Calculated properties

## additional S atom in a-TiN, in one cell, at the highest saddle of the easiest endless path, with nearby atoms N 1.66, Ti 2.29, Ti 2.35, Ti 2.47, Ti 2.82 Å away
r2SCAN meta-GGA results
remark: a learned potential made the glass; no mode is imaginary here, as the unstable one also moves the host
ν_min of the three S modes (host fixed): 229 cm⁻¹
rigid-host ν_vib(S) for the middle of the three modes: 336 cm⁻¹
ν_max of the three S modes (host fixed): 540 cm⁻¹